Calculated properties

C₆H₆ClCuNO₃ [P1̄]
functional: r2SCAN+rVV10
net spin moment: 0.00 μ_B/atom

NpSe₂S [P2₁/m]
functional: r2SCAN+rVV10
net spin moment: 0.00 μ_B/atom

Cs5Mn2S6 [C2/c]
functional: r2SCAN+rVV10
net spin moment: 0.00 μ_B/atom

Rh-Pt-Cu compound RhPt₁₂Cu₃ [P4/mmm]
functional: r2SCAN
net spin moment: 0.14 μ_B/atom

BaSrEuBiO6 [P-1]
functional: r2SCAN
net spin moment: 0.60 μ_B/atom

Mg₁₄CoCrO₁₆ (magnesium cobalt chromium oxide) [Pmmm]
functional: r2SCAN+U
net spin moment: 0.18 μ_B/atom

Co3B7O13Cl [R3c]
functional: r2SCAN+U
net spin moment: 0.00 μ_B/atom

MnAl₂Se₃S [P1]
functional: r2SCAN
net spin moment: 0.00 μ_B/atom

Ca2CrAsO6 [P21/m]
functional: r2SCAN+U
net spin moment: 0.00 μ_B/atom

Mn2WGe [I4/mmm]
functional: r2SCAN
net spin moment: 0.00 μ_B/atom

Ca₂LaRuO₆ (calcium lanthanum ruthenium oxide) [Pc]
functional: r2SCAN
net spin moment: 0.00 μ_B/atom

LaCuTa₂O₇Br [P4/mmm]
functional: r2SCAN+U
net spin moment: 0.00 μ_B/atom